First-principles data

[transition-state theory on rev-vdW-DF2//r2SCAN+rVV10] amorphous SiO2 with 4.1 OH/nm², bis(ethylcyclopentadienyl)ruthenium adsorbed on a full inhibitor layer of 1,2,4-triazole (bound by triazole + OH* → C2H2N3* + H2O; 3.4 per nm²), less one molecule per cell,, A = 1.45 nm² per cell (remark: not checked against measurements; one patch of a glass that a learned potential made; the slab has a lower form; with estimated vibrations): Arrhenius activation energy of molecular desorption (250 °C) = 0.74 eV, log10 of the rate constant of molecular desorption in s⁻¹ (150 °C) = 9.4, log10 of the rate constant of molecular desorption in s⁻¹ (250 °C) = 11.1, log10 of the rate constant of molecular desorption in s⁻¹ (350 °C) = 12.2